Simulation summary

The reaction Si-C + NH3 → Si-NH2 + H-C of one molecule with one Si-C bond in OSG (SiCOH) with a Si-CH2-Si to Si-O-Si ratio of 1:3 (Si32C16O48H32 cell) (at one 1.88 Å bond picked for a low transition state, with the attacked Si bonded to 1 O and 3 C, and the leaving C to 2 H and 2 Si at angles of 103°, 112° and 120° to the bond, in the product) was studied in r2SCAN+rVV10 (remark: the glass is a bond-switching model), where its atoms-in-molecules (AIM) charge on the Si undergoing attack equals 3.01 e, its Bader effective charge of the departing C atom equals -0.76 e, its partial charge (Bader) on the molecule's N equals -1.68 e and its QTAIM charge of the transferred H atom equals 0.06 e.